{"formula": "amorphous In-Ga oxide (In:Ga = 2:1)", "case": "In atom (bonded to 5 O at 2.02 to 2.30 Å), defect-free, quenched sample 4", "xc": "r2SCAN with semicore states", "remark": "such values missed their lab check, which had only other elements; a learned potential made the glass", "nuclear quadrupole interaction constant C_Q(¹¹⁵In) [MHz]": -357}
{"formula": "a-InZnO (In:Zn = 2:1)", "case": "In atom (bonded to 4 O at 2.05 to 2.17 Å), non-defective cell, melt-quench realization 4", "xc": "LAK on r2SCAN geometries", "remark": "such values missed their lab check, which had only other elements; a learned potential made the glass", "nuclear quadrupole interaction constant C_Q(¹¹⁵In) [MHz]": -284}
{"formula": "amorphous In2O3", "case": "In atom (bonded to 5 O at 2.05 to 2.26 Å), defect-free, quenched sample 5", "xc": "r2SCAN with semicore states", "remark": "such values missed their lab check, which had only other elements; a learned potential made the glass", "nuclear quadrupole interaction constant C_Q(¹¹⁵In) [MHz]": 235}